Calculated properties

formula	case	theory	remark	N-C bond distance [Å]	N-Mo bond distance [Å]	acceptor···H separation in the H bond accepted from O–H [Å]	height relative to the topmost heavy atom of the surface before adsorption [Å]
α-cristobalite SiO2(101) with 4.9 single silanols per nm²	N atom (in C8H19MoN2; bonded to C and Mo; accepting an H bond from O; one of 2 alike) of the adsorbed product of the step O-Mo(NtBu)2(NMe2)* → O-MoH(NtBu)2* + MeN=CH2 (earlier: Mo(NtBu)2(NMe2)2 binds at O-H and loses NMe2 as HNMe2), coverage 0.61 per nm²	r2SCAN+rVV10	the product may have lower forms	1.45	1.77	1.82	1.6